Computed values

crystal; system; functional; remark; out-of-plane IR intensity per cell [km/mol]
pristine Si(100) in the p(2×2) asymmetric-dimer structure; "band of the rock of CH3 bonded to C (mixed with the rock of CH3 bonded to N; rock of CH2 bonded to C and N; the higher in wavenumber of 2 such; one mode per cell) at the reacting site after the step Hf(NEtMe)4 → Hf(NEtMe)3* + NEtMe*, 1.2 nm² cell"; rev-vdW-DF2; "not checked against measurements; the product may have lower forms"; 1.5